wurtzite GaN, K on the Ga site (KGa), charge -1, spin 1/2, about Cs symmetry, nucleus: Ga with 4 N at 1.93 to 1.95 Å, 4.59 Å from the atom with the most spin, mean of 2 alike by HSE (remark: rough, as it's sensitive to the k-mesh; the isotropic part lacks core polarization) -> principal ⁶⁹Ga hyperfine value (smallest in size) 1.02 MHz, principal ⁶⁹Ga hyperfine value (middle in size) 1.13 MHz, principal ⁶⁹Ga hyperfine value (largest in size) 9.38 MHz
zincblende GaP, vacancy–N complex (VP–NP), charge 0, spin 1/2, about C1 symmetry, nucleus: Ga with 3 P at 2.38 to 2.48 Å, 3.94 Å from the atom with the most spin by HSE (remark: this charge is never the stable one; the isotropic part lacks core polarization) -> principal ⁶⁹Ga hyperfine value (smallest in size) 485 MHz, principal ⁶⁹Ga hyperfine value (middle in size) 488 MHz, principal ⁶⁹Ga hyperfine value (largest in size) 529 MHz